DFT results

GGA-PBE gives TaWN2 (space group Imm2, #44) a density of states within about 0.4 eV of the Fermi level of 0.374 states/eV per atom.
r2SCAN meta-GGA gives a neutral V_Pd center (site 2 of 2) in Pd6ZnPb (space group P4/mmm, #123) (32-atom cell) a mean outward shift of the defect site's first shell of neighbours of -0.030 Å and a largest shift of a host atom of 0.105 Å.
DFT-LDA gives the (100) surface of marcasite-type RuP2 (space group Pnnm) (12.8 Å film) a calculated band gap of 0.00 eV. As measured, bulk RuP2 (Pnnm) has an optical gap of 0.8 eV (298 K).
GGA-PBE gives a neutral O interstitial in Fe4Co (space group I4/m) (25-atom cell, Co-rich) a formation energy of 0.14 eV.
GGA-PBEsol predicts that an O_N center (site 4 of 5) in Ga3Al2N5 (space group Cm, #8) (10% O) has a lattice constant a of 10.49 Å, a lattice constant b of 3.156 Å, a lattice constant c of 7.758 Å, a mean distance from the doped site to its 4 nearest neighbours of 2.002 Å and a change in volume per atom of 1.406 %.
GGA-PBE gives a slab model of the (110) surface of SrF2 (about 8 Å thick, with Ba for the outermost Sr) an ionization potential of 6.11 eV.
DFT-LDA gives the (001) surface of Au (space group I4/mmm) (7.2 Å film) a work function of 5.29 eV. Experimentally, Au (fcc, Fm-3m) has a work function of 5.47 eV (single crystal, (001) face).
PBE+D3(BJ) gives a neutral V_Se center (next to 3 Ti) in TiMoSe4 (space group P-6m2, #187) (24-atom cell, from the pure elements) a formation energy of 1.76 eV.
DFT-LDA gives a (100)-oriented Ru4Cu3Al3 surface (space group C2/m, #12) (21.8 Å film) (remark: doubtful: it includes the strain energy of another functional's geometry) a surface energy of 1.82 J/m².
MACE-MPA-0 (machine-learned potential) gives NiPb3P4 (space group I-42m) a bulk modulus of 51 GPa.
GGA-PBE gives Mg2Si (space group Fm-3m) a lattice constant a of 6.359 Å, a density of 1.981 g/cm³, a mean distance to the nearest neighbour of 2.754 Å and a mean distance from Mg to its 4 nearest neighbours of 2.754 Å. When it is measured, a = 6.351 Å and the density is 1.94 g/cm³ (cubic, 298 K).
GGA-PBE predicts that a (001)-oriented fcc In surface (9.5 Å film) (remark: doubtful) has a density of states within about 0.2 eV of the Fermi level of 0.545 states/eV per atom.
GGA-PBE predicts that a neutral V_Zn center (site 2 of 3) in MgZn3O4 (space group P3m1, #156) (32-atom cell) has a mean outward shift of the defect site's first shell of neighbours of 0.189 Å and a largest shift of a host atom of 0.278 Å.
r2SCAN meta-GGA gives a (001)-oriented γ-TiCu surface (space group P4/nmm, #129) (17.5 Å film) a surface energy of 2.69 J/m².
HSE06+D3(BJ) predicts that willemite-II Si3N4 has a calculated widest gap near the Fermi level of 5.534 eV and a calculated gap between filled and empty levels of 5.534 eV. Experimentally, Si3N4 (amorphous) has a band gap of 5.0 eV (298 K).
DFT-LDA predicts that a slab model of the (111) surface of CeAl3 (about 10 Å thick, with Y for the outermost Ce) has a work function of 4.05 eV.
GGA-PBE gives a neutral v_Si center (site 2 of 3) in VSi3C4 (space group P3m1, #156) (32-atom cell) a mean outward shift of the defect site's first shell of neighbours of 0.225 Å and a largest shift of a host atom of 0.233 Å.
DFT-LDA gives a (010)-oriented MgZnO2 surface (space group Cm, #8) (5.0 Å film) an ionization potential of 5.68 eV.
MACE-MPA-0 (machine-learned potential) gives Ge2SnSiO8 (space group P1, #1) an elastic Debye temperature of 305.5 K.
r2SCAN+rVV10 gives Th3Rh3AlGa2 (space group Amm2, #38) a density of states within about 0.4 eV of the Fermi level of 0.604 states/eV per atom.
GGA-PBEsol predicts that YNbO4 (space group P2/c, #13) has a calculated smallest direct gap of 3.715 eV. When YNbO4 (C2/c) is measured, the optical gap is 4.3 eV (luminescence excitation spectrum).
r2SCAN+rVV10 predicts that a Cu_Mn center in Rb2MnS2 (space group Ibam, #72) (1 in 6) (remark: not the ground state) has a net spin moment of the cell of 24 μB and a largest spin moment on one atom of 4.208 μB.
TPSS predicts that a (111)-oriented diamond cubic Si surface (12.6 Å film, hydrogen-capped) has an ionization potential of 4.85 eV.
DFT-LDA predicts that ScInAl2Zn2O8 (space group Pm, #6) has a calculated band gap of 2.28 eV.
GGA-PBE gives MgZnSe2 (space group R3m, #160) a bulk modulus of 50 GPa.
GGA-PBE gives a (010)-oriented Ba2LaNbO6 surface (space group C2/m, #12) (6.1 Å film) an ionization potential of 4.58 eV.
PBE+D3 gives a (001)-oriented BeO surface (space group P42/mnm, #136) (4.0 Å film) an ionization potential of 6.68 eV.
GGA-PBE predicts that a neutral V_Bi center (4-fold site) in a sheet of Bi2OSe2 (20-atom cell) (remark: doubtful: the moment doesn't fit the electron count, so bands are partly filled on this k-mesh) has a calculated gap between filled and empty levels of 0.000 eV.
r2SCAN meta-GGA predicts that a (010)-oriented Sb4S3Te3 surface (space group C2/m, #12) (8.2 Å film) (remark: doubtful: it includes the strain energy of another functional's geometry) has a surface energy of 0.12 J/m².
HSE06 hybrid DFT predicts that Sc2Y3AlN6 (space group P2/m, #10) has a calculated widest gap near the Fermi level of 1.214 eV and a calculated gap between filled and empty levels of 1.214 eV.
GGA-PBEsol predicts that a (100)-oriented SiO2 surface (space group Pna21, #33) (10.2 Å film) has a surface energy of 2.04 J/m². When SiO2 (amorphous) is measured, the mean surface energy is 0.26 J/m² (296 K, total surface energy, anhydrous, heat of solution).
r2SCAN meta-GGA gives a (111)-oriented diamond-cubic Ge surface (16.4 Å film, hydrogen-capped) a calculated band gap of 0.59 eV.